Simulation summary

Task: estimate the LDA result for the Al2InP2Sb (100) surface (space group I-4m2, #119) (t_film = 8.2 Å).
Answer: computed minimum direct band gap 1.164 eV

Q: What does HSE06+D3(BJ) give for a 2D sheet of SnInTe (space group R-3m, #166) (1-layer)?
A: The computed minimum direct band gap is 0.861 eV.

Q: What does PBEsol give for the beta-ZrBaF6 (110) surface (t_film = 12.6 Å)?
A: The computed minimum direct band gap is 6.306 eV.

Task: estimate the HSE06 result for the SnF3 (001) surface (space group Fm-3m, #225) (t_film = 13.0 Å).
Answer: computed minimum direct band gap 4.521 eV